Computed values

Within HSE06 on r2SCAN+rVV10 geometries, wurtzite Al0.75Sc0.25N with Ca on 2.08% of the cation sites and O on 2.08% of the anion sites (stress-free, one quasi-random Al35Sc12CaN47O cell, lowest unconstrained path found for polarization reversal in 48 formula units) is found to have a calculated band-gap energy (at the transition state) of 3.79 eV.
ZrO2:Er (Pca2₁, 6.25% cation-site substitution, 1.56% of O sites vacant for charge balance) ((001) epitaxial film, biaxial strain of +2%, alloy modelled by one Zr30Er2O63 SQS, spatially uniform switching via a tetragonal structure) was studied in HSE06 on r2SCAN+rVV10 geometries (remark: the tetragonal structure is no minimum here, so the path may pass by others; 4f levels left out), where its calculated band-gap energy (at the transition state) equals 5.19 eV.
monoclinic (P21/c) ZrO2 with Al on 12.5% of the cation sites and compensating vacancies on 3.12% of the O sites (clamped to the polar phase's (001) plane at 0% biaxial strain, in its own lowest orientation, one quasi-random Zr28Al4O62 cell) was studied in HSE06 on r2SCAN+rVV10 geometries (remark: not checked against measurements), where its calculated band-gap energy (counting any defect levels) equals 5.28 eV.
an antiparallel GaSe-type InS/ZrSe2 heterobilayer (InS on top) in AbC/BaaB stacking (sites labeled bottom to top, uppercase for anions and lowercase for cations, strained to the same lattice parameter) was studied in LDA (remark: not checked against measurements), where its calculated band-gap energy equals 0.39 eV.
Within rev-vdW-DF2 with spin-orbit coupling, monolayer H-MoTe2 on a polar monolayer of α-In2Se3 (2×2 on √3×√3 cells, rotated by 30°, the polar layer strained to fit, the polar layer's dipole away from H-MoTe2, which lies on its sixfold side) (remark: not checked against measurements; rough, as the gap is nearly or fully closed; a negative gap means that bands overlap) is found to have a calculated band-gap energy of -0.13 eV.
wurtzite ZnO with S on 8.33% of the anion sites (stress-free, Zn48O44S4 cell, lowest unconstrained path found for polarization reversal in 48 formula units) was studied in HSE06 on r2SCAN+rVV10 geometries, where its calculated band-gap energy (at the transition state) equals 2.49 eV.
Within PBEsol, Sr-W co-doped Pbcn HfO2 (3.12 cat.% Sr, 3.12 cat.% W) (zero external stress, random alloy modelled by one Hf30SrWO64 SQS) (remark: not checked against measurements) is found to have a calculated band-gap energy (counting any defect levels) of 3.05 eV.
Within HSE06 on r2SCAN+rVV10 geometries, Hf0.25Zr0.75O2:Sr (Pca2₁, 3.12% cation-site substitution, 1.56% of O sites vacant for charge balance) (zero stress, single Zr24Hf7SrO63 SQS cell, homogeneous polarization switching with polar and spacer layers interchanged) is found to have a calculated band-gap energy (at the transition state) of 5.31 eV.
Within HSE06 on r2SCAN+rVV10 geometries, Zr-doped wurtzite Zn0.67Mg0.33O with Zr on 4.17% of cation sites and charge-compensating vacancies on 4.17% of cation sites (σ = 0, Zn28Mg16Zr2O48 SQS (one configuration), lowest path found for P reversal of 48 f.u., no constraint on the path) is found to have a calculated band-gap energy (at the transition state) of 3.52 eV.
Within HSE06 on r2SCAN+rVV10 geometries, Hf0.5Zr0.5O2:Er (Pca2₁, 6.25% cation-site substitution, 1.56% of O sites vacant for charge balance) ((001) film with εxx = εyy = +2% in the film plane, one Hf15Zr15Er2O63 SQS supercell, homogeneous reversal, former spacer layers carrying the polarization afterwards and former polar layers acting as spacers) (remark: 4f levels left out) is found to have a calculated band-gap energy (at the transition state) of 4.93 eV.
Within HSE06 on r2SCAN+rVV10 geometries, wurtzite GaN with Zn on 16.7% of the cation sites and Si on 16.7% of the cation sites ((0001) film at +2% biaxial strain, one quasi-random Ga32Zn8Si8N48 cell, uniform polarization reversal through the layered hexagonal structure) is found to have a calculated band-gap energy (at the transition state) of 2.71 eV.
HfO2:Lu (Pca2₁, 6.25% cation-site substitution, 1.56% of O sites vacant for charge balance) (coherent with the (001) plane of the polar phase at 0% biaxial strain, in its own most stable orientation, one SQS supercell (Hf30Lu2O63)) was studied in HSE06 on r2SCAN+rVV10 geometries (remark: not checked against measurements), where its calculated band-gap energy (counting any defect levels) equals 4.96 eV.
Within r2SCAN+rVV10, B1-phase ZnO with Na occupying 25% and Y occupying 25% of cation sites (zero external stress, random alloy modelled by one Zn24Na12Y12O48 SQS) (remark: the same calculation in HSE06 missed its lab check) is found to have a calculated band-gap energy (counting any defect levels) of 2.67 eV.
polar orthorhombic (Pca21) HfO2 with Er on 6.25% of the cation sites and compensating vacancies on 1.56% of the O sites ((001) film at +2% biaxial strain, one quasi-random Hf30Er2O63 cell, uniform polarization reversal with the polar and spacer layers swapping roles) was studied in HSE06 on r2SCAN+rVV10 geometries (remark: 4f levels left out), where its calculated band-gap energy (at the transition state) equals 5.02 eV.
the layered hexagonal polymorph of AlN (kept unbuckled) with magnesium on 18.8% of the metal sites and 6.25% of the nitrogen sites vacant for charge balance (zero external stress, random alloy modelled by one Al39Mg9N45 SQS) was studied in PBEsol (remark: the same calculation in HSE06 missed its lab check), where its calculated band-gap energy (counting any defect levels) equals 0.50 eV.
Within HSE06 on r2SCAN+rVV10 geometries, non-polar orthorhombic (Pbcn) HfO2 with Se on 1.56% of the anion sites (Hf32O63Se cell at its equilibrium lattice parameters) (remark: not checked against measurements) is found to have a calculated band-gap energy (counting any defect levels) of 4.92 eV.
Within r2SCAN, antipolar orthorhombic Pbca Hf0.5Zr0.5O2 with cation fractions of 9.38% gallium and 9.38% phosphorus (zero external stress, random alloy modelled by one Hf13Zr13Ga3P3O64 SQS) (remark: not checked against measurements) is found to have a calculated band-gap energy (counting any defect levels) of 3.88 eV.
ZrSSe/ZrS2 heterobilayer (top/bottom) in AbC/BaC stacking, upper layer S-Zr-Se bottom to top (sites labeled bottom to top, uppercase for anions and lowercase for cations, strained to the same lattice parameter) was studied in HSE06 on r2SCAN+rVV10 geometries (remark: not checked against measurements), where its calculated band-gap energy equals 1.30 eV.
monolayer MgCl2 on monolayer ZrS2 (parallel, AbC BcA stacking) (sites labeled bottom to top, uppercase for anions and lowercase for cations, strained to the same lattice parameter) was studied in optB86b-vdW (remark: not checked against measurements), where its calculated band-gap energy equals 1.07 eV.
polar o-phase Hf0.5Zr0.5O2 (Pca21, No. 29) with Se at an anion-site fraction of 1.56% (zero external stress, random alloy modelled by one Hf16Zr16O63Se SQS) was studied in HSE06 on r2SCAN+rVV10 geometries (remark: not checked against measurements), where its calculated band-gap energy (counting any defect levels) equals 4.33 eV.
a (100)-oriented anatase TiO2/SnO2 superlattice (3 and 1 cation planes in turn, stress-free, space group Pmma) was studied in LDA (remark: not checked against measurements), where its calculated band-gap energy equals 2.22 eV.
HfO2:Nd (Pca2₁, 6.25% cation-site substitution, 1.56% of O sites vacant for charge balance) (film orientation (001), biaxial strain -2%, one Hf30Nd2O63 SQS, switching path: uniform, via Pbcm, oxygen through the cation planes) was studied in HSE06 on r2SCAN+rVV10 geometries (remark: 4f levels left out), where its calculated band-gap energy (at the transition state) equals 4.89 eV.
Within HSE06 on r2SCAN+rVV10 geometries, a 6-layer stack of MoS2 in AbA BcB AbA BcB CaC BcB stacking (sites lettered from the bottom, anions in capitals) (remark: not checked against measurements) is found to have a calculated band-gap energy of 1.47 eV.
polar orthorhombic (Pca21) Hf0.5Zr0.5O2 with La on 6.25% of the cation sites and Ta on 6.25% of the cation sites ((001) film at 0% biaxial strain, one quasi-random Hf14Zr14La2Ta2O64 cell, lowest unconstrained path found for polarization reversal in 32 formula units) was studied in HSE06 on r2SCAN+rVV10 geometries, where its calculated band-gap energy (at the transition state) equals 5.46 eV.